Calculated properties

Crystal & System & Theory & Remark & E_seg(In) vs. slab center, negative means segregation is favored [eV per In] \\
\hline
a free-standing (0001) film of 7 cation layers cut from wurtzite (P63mc) ZnO & 2×2 cell, with 2 × (OH⁻ added on the positive face and H⁺ added on the negative face), doped with 1 In for Zn and 1 N for O per 36 Å² cell, dopants in the outermost cation layer at the polarization's negative face & r2SCAN+rVV10 & this method missed its lab check & -1.138 \\